DFT results

H atom loss from gas-phase MoH(CO)2⁻ to give Mo(CO)2⁻ by ωB97M-V//ωB97X-D3(BJ) (remark: not checked against measurements; unsure, as CCSD(T) disagrees; a ground state's spin is unsure) -> fragmentation energy at 0 K 3.28 eV
P42/nmc-phase Hf0.25Zr0.75O2 (tetragonal), stress-free, one quasi-random Zr24Hf8O64 cell by r²SCAN+rVV10 -> mean Born effective charge on Hf atoms 5.35 e, mean Born effective charge on Zr atoms 5.43 e, mean Born effective charge on O atoms -2.70 e
Ta (space group Im-3m), free-standing 0.44 nm diameter [110] nanowire, 4 atoms per repeat by RPBE on rescaled r²SCAN geometries (remark: this method missed its lab check on elements' work functions; run without spin, though it may be magnetic) -> work function Φ 3.56 eV
the aqueous cleavage of the Si-F bond of Si(OSiH3)3-F (a cluster model of fluorinated SiO2) by water (helped by H3PO4), 3 further explicit waters, etchant at 1 mol/L, associative path by LC-ωPBE-D3(BJ)/SMD//B3LYP-D4 (remark: this method missed its lab check) -> G_rel of the reactant complex (RC) at 25 °C, with the infinitely separated reactants set to zero 31.7 kJ mol⁻¹, free energy of the Si–O bond-forming transition state TS1 relative to the isolated reactants at 25 °C 57.3 kJ mol⁻¹, free energy of intermediate 1 (adduct) at 25 °C with respect to the separated reactants 48.8 kJ mol⁻¹, Gibbs free energy of TS3 (Si-F bond cleavage and H transfer) relative to the separated reactants at 25 °C 67.7 kJ mol⁻¹, free energy of the product complex with respect to the isolated reactants at 25 °C 34.0 kJ mol⁻¹
Al(CH3CH(CH2)CH3)I2* → Al(CH3CH(CH2)CH3)I* + I* on the Al-terminated Al3Ta(110) surface by optB88-vdW//rev-vdW-DF2 (remark: the same calculation in rev-vdW-DF2 missed its lab check) -> reaction barrier measured from the adsorbed reactant 0.27 eV, apparent activation energy relative to the gas-phase reactant -2.07 eV
the reaction SiH2I2* → SiH2I* + I* on Si-terminated NbSi2(10-12) by optB88-vdW//rev-vdW-DF2 (remark: the same calculation in rev-vdW-DF2 missed its lab check; it probably has a faster way to split) -> apparent activation energy relative to the gas-phase reactant -1.48 eV
the aqueous oxidation of the Ge-H bond of Ge(SiH3)3-H (a cluster model of SiGe) by HO2⁻, 3 further explicit waters, etchant at 1 mol/L, one-step oxidation by ωB97M-V/SMD//B3LYP-D4 (remark: this method missed its lab check) -> relative electronic energy of the pre-reactive complex (separated reactants set to zero) -32.1 kJ mol⁻¹, electronic energy of the product complex relative to the isolated reactants -381.4 kJ mol⁻¹
Br-substituted hydroxylated hexagonal La2O3(0001) (rearranged OH termination, 10.0 OH replaced per nm²), reaction OH(surface) + HBr(g) → Br(surface) + H2O(g), 1.20 nm² cell by rev-vdW-DF2//r²SCAN+rVV10 (remark: not checked against measurements; a rebuilt layer, which a real surface needn't reach) -> average reaction energy from zero to this coverage -0.72 eV, average reaction energy from 7.5 per nm² to this coverage -0.62 eV